DFT results

Within r2SCAN and r2SCAN+rVV10, InSiS3 (P-31m) is found to have a highest polar LO phonon frequency of 549 cm-1.